Calculated properties

Sb₂Se₂S (P2₁/m)
functional: GGA-PBEsol
formation energy: -0.26 eV/atom

IrBe₃ (Immm)
functional: r²SCAN
formation energy: -0.52 eV/atom

antifluorite K₂S
functional: HSE
formation energy: -1.15 eV/atom
lab value: formation enthalpy -380.7 kJ/mol (298 K)

LiSr2NiN2 (Pmmm)
functional: r²SCAN
formation energy: -0.63 eV/atom

PrPd₂In (Fm3̄m)
functional: r²SCAN
formation energy: -0.75 eV/atom

BaPbMo₂O₈ (I4̄)
functional: r²SCAN
formation energy: -2.36 eV/atom

CaWP₂ (P6₃/mmc)
functional: r2SCAN+rVV10
formation energy: -0.80 eV/atom

Hg₄TaCl₆ (Ama2)
functional: r2SCAN+rVV10
formation energy: -1.05 eV/atom